Computed values

ZrMn₂B₂ (space group I4/mmm, #139); SevenNet-0 (machine-learned potential) (remark: without LO-TO splitting); highest phonon wavenumber at q = 0 (without LO–TO splitting): 612 cm-1